Simulation summary

monoclinic BiSbTe3 (P21/m, No. 11) by r²SCAN shifted to the HSE06 gap + SOC -> calculated absorption onset energy minus bandgap 0.16 eV, direct-transition absorption onset at α = 10 × 10⁴ cm⁻¹ 0.75 eV, direct absorption coefficient at 589 nm 65 per μm, photovoltaic efficiency limit of a 0.5 μm film from direct optical transitions 8.2 %
monoclinic CsAgPaTe3 (P21/m, No. 11) by r²SCAN+rVV10 shifted to the HSE06 gap -> calculated absorption onset energy minus bandgap 0.21 eV, direct-transition absorption onset at α = 10 × 10⁴ cm⁻¹ 2.94 eV, direct absorption coefficient at 589 nm 1.2 per μm, photovoltaic efficiency limit of a 0.5 μm film from direct optical transitions 23.6 %
GaAlS2 (C2/c) by r²SCAN+rVV10 shifted to the HSE06 gap -> calculated absorption onset energy minus bandgap 0.67 eV, direct-transition absorption onset at α = 10 × 10⁴ cm⁻¹ 3.52 eV, direct absorption coefficient at 589 nm 0.00 per μm, photovoltaic efficiency limit of a 0.5 μm film from direct optical transitions 6.3 %
triclinic NaV3O6 (P-1, No. 2) by r²SCAN+U shifted to the HSE06 gap -> calculated absorption onset energy minus bandgap 0.14 eV, direct-transition absorption onset at α = 10 × 10⁴ cm⁻¹ 1.79 eV, direct absorption coefficient at 589 nm 28 per μm, photovoltaic efficiency limit of a 0.5 μm film from direct optical transitions 25.8 %
monoclinic La2NiInO6 (P21/c, No. 14) by r²SCAN+U shifted to the HSE06 gap -> calculated absorption onset energy minus bandgap 0.41 eV, direct-transition absorption onset at α = 10 × 10⁴ cm⁻¹ 2.40 eV, direct absorption coefficient at 589 nm 0.00 per μm, photovoltaic efficiency limit of a 0.5 μm film from direct optical transitions 14.2 %
orthorhombic AuInZrS3 (Cmcm, No. 63) by r²SCAN shifted to the HSE06 gap -> calculated absorption onset energy minus bandgap 0.26 eV, direct-transition absorption onset at α = 10 × 10⁴ cm⁻¹ 1.03 eV, direct absorption coefficient at 589 nm 55 per μm, photovoltaic efficiency limit of a 0.5 μm film from direct optical transitions 16.3 %
BaIrO5 (P-1) by r²SCAN shifted to the HSE06 gap -> calculated absorption onset energy minus bandgap 0.08 eV, direct-transition absorption onset at α = 10 × 10⁴ cm⁻¹ 1.65 eV, photovoltaic efficiency limit of a 0.5 μm film from direct optical transitions 29.5 %
monoclinic KMnNpTe3 (P21/m, No. 11) by r²SCAN+rVV10 shifted to the HSE06 gap -> calculated absorption onset energy minus bandgap 0.23 eV, direct-transition absorption onset at α = 10 × 10⁴ cm⁻¹ 2.04 eV, direct absorption coefficient at 589 nm 14 per μm, photovoltaic efficiency limit of a 0.5 μm film from direct optical transitions 20.6 %
rhombohedral Pb2SeBr2 (R-3m, No. 166) by r²SCAN+rVV10 shifted to the HSE06 gap -> calculated absorption onset energy minus bandgap 0.57 eV, direct-transition absorption onset at α = 10 × 10⁴ cm⁻¹ 3.09 eV, direct absorption coefficient at 589 nm 0.25 per μm, photovoltaic efficiency limit of a 0.5 μm film from direct optical transitions 12.3 %
Sr4BiPI2 (P2/m) by r²SCAN+rVV10 shifted to the HSE06 gap -> calculated absorption onset energy minus bandgap 0.26 eV, direct-transition absorption onset at α = 10 × 10⁴ cm⁻¹ 2.47 eV, direct absorption coefficient at 589 nm 4.3 per μm, photovoltaic efficiency limit of a 0.5 μm film from direct optical transitions 25.5 %
Ac2TeSF2 (P-3m1) by r²SCAN shifted to the HSE06 gap + SOC -> calculated absorption onset energy minus bandgap 0.28 eV, direct-transition absorption onset at α = 10 × 10⁴ cm⁻¹ 3.56 eV, direct absorption coefficient at 589 nm 0.36 per μm, photovoltaic efficiency limit of a 0.5 μm film from direct optical transitions 15.2 %
orthorhombic RbSr2US5 (Immm, No. 71) by r²SCAN+rVV10 shifted to the HSE06 gap -> calculated absorption onset energy minus bandgap 0.17 eV, direct-transition absorption onset at α = 10 × 10⁴ cm⁻¹ 2.78 eV, direct absorption coefficient at 589 nm 0.026 per μm, photovoltaic efficiency limit of a 0.5 μm film from direct optical transitions 15.8 %
monoclinic Ag3Mg2RuO6 (C2/m, No. 12) by r²SCAN shifted to the HSE06 gap -> calculated absorption onset energy minus bandgap 0.25 eV, direct-transition absorption onset at α = 10 × 10⁴ cm⁻¹ 2.32 eV, direct absorption coefficient at 589 nm 0.66 per μm, photovoltaic efficiency limit of a 0.5 μm film from direct optical transitions 18.3 %
antimonselite (diantimony triselenide) by r²SCAN+rVV10 shifted to the HSE06 gap -> calculated absorption onset energy minus bandgap 0.10 eV, direct-transition absorption onset at α = 10 × 10⁴ cm⁻¹ 1.84 eV, direct absorption coefficient at 589 nm 26 per μm, photovoltaic efficiency limit of a 0.5 μm film from direct optical transitions 29.7 %
orthorhombic LaBi2TaO7 (Imma, No. 74) by r²SCAN shifted to the HSE06 gap + SOC -> calculated absorption onset energy minus bandgap 0.35 eV, direct-transition absorption onset at α = 10 × 10⁴ cm⁻¹ 3.58 eV, direct absorption coefficient at 589 nm 0.00 per μm, photovoltaic efficiency limit of a 0.5 μm film from direct optical transitions 10.8 %
trigonal LaCrIrO6 (P-31c, No. 163) by r²SCAN+U shifted to the HSE06 gap -> calculated absorption onset energy minus bandgap 0.34 eV, direct-transition absorption onset at α = 10 × 10⁴ cm⁻¹ 1.72 eV, direct absorption coefficient at 589 nm 45 per μm, photovoltaic efficiency limit of a 0.5 μm film from direct optical transitions 22.1 %
Fr2OsBrClF4 (Fmm2) by r²SCAN shifted to the HSE06 gap -> calculated absorption onset energy minus bandgap 1.25 eV, direct-transition absorption onset at α = 10 × 10⁴ cm⁻¹ 4.38 eV, direct absorption coefficient at 589 nm 0.00 per μm, photovoltaic efficiency limit of a 0.5 μm film from direct optical transitions 1.2 %
BaCuPaS4 (P21/m) by r²SCAN shifted to the HSE06 gap -> calculated absorption onset energy minus bandgap 0.09 eV, direct-transition absorption onset at α = 10 × 10⁴ cm⁻¹ 1.74 eV, direct absorption coefficient at 589 nm 20 per μm, photovoltaic efficiency limit of a 0.5 μm film from direct optical transitions 28.7 %
monoclinic YbZrSi2O7 (C2, No. 5) by r²SCAN shifted to the HSE06 gap + SOC -> calculated absorption onset energy minus bandgap 0.02 eV, direct-transition absorption onset at α = 10 × 10⁴ cm⁻¹ 1.89 eV, direct absorption coefficient at 589 nm 34 per μm, photovoltaic efficiency limit of a 0.5 μm film from direct optical transitions 26.4 %
Ge2SiAs3 (C2/m) by r²SCAN+rVV10 shifted to the HSE06 gap -> calculated absorption onset energy minus bandgap 0.38 eV, direct-transition absorption onset at α = 10 × 10⁴ cm⁻¹ 2.29 eV, direct absorption coefficient at 589 nm 6.1 per μm, photovoltaic efficiency limit of a 0.5 μm film from direct optical transitions 21.9 %
Ca3P2 (C2/m) by r²SCAN+rVV10 shifted to the HSE06 gap -> calculated absorption onset energy minus bandgap 0.29 eV, direct-transition absorption onset at α = 10 × 10⁴ cm⁻¹ 2.90 eV, direct absorption coefficient at 589 nm 0.00 per μm, photovoltaic efficiency limit of a 0.5 μm film from direct optical transitions 8.1 %
monoclinic K2AgPu2S6 (C2/m, No. 12) by r²SCAN+rVV10 shifted to the HSE06 gap -> calculated absorption onset energy minus bandgap 0.08 eV, direct-transition absorption onset at α = 10 × 10⁴ cm⁻¹ 0.86 eV, direct absorption coefficient at 589 nm 19 per μm, photovoltaic efficiency limit of a 0.5 μm film from direct optical transitions 22.1 %
monoclinic AgMnCl4 (C2/c, No. 15) by r²SCAN+U+rVV10 shifted to the HSE06 gap -> calculated absorption onset energy minus bandgap 0.15 eV, direct-transition absorption onset at α = 10 × 10⁴ cm⁻¹ 1.52 eV, direct absorption coefficient at 589 nm 1.7 per μm, photovoltaic efficiency limit of a 0.5 μm film from direct optical transitions 23.2 %
tetragonal MgMnInO4 (P4122, No. 91) by r²SCAN+U shifted to the HSE06 gap -> calculated absorption onset energy minus bandgap 0.25 eV, direct-transition absorption onset at α = 10 × 10⁴ cm⁻¹ 4.57 eV, direct absorption coefficient at 589 nm 0.00 per μm, photovoltaic efficiency limit of a 0.5 μm film from direct optical transitions 5.3 %